First-principles data

HSE06 ΔSCF on r2SCAN+rVV10 geometries run on β-Si3N4 (0001) with surface densities of 6.0 nm⁻² for NH2 and 6.0 nm⁻² for NH, Ru atom (in C5H5Ru; bonded to 5 C, and to 2 N of the surface) of the adsorbed product of the step N-H* + RuCp2 → N-Ru(C5H5)* + CpH, coverage 0.67 per nm² (remark: its lab check passed, but had no case like this; its calibration, in a metal, may not carry over; the product may have lower forms; less sure for a transition metal in a compound) finished: core-level Ru 3d5/2 binding energy (from the vacuum level of the adsorbate-free surface, calibrated to one measured line) = 284.46 eV
ωB97M-V//ωB97X-D3(BJ) run on gas-phase dissociation PH2Me⁺ → PH2⁺ + CH3 (remark: not checked against measurements) finished: dissociation energy at 0 K = 3.79 eV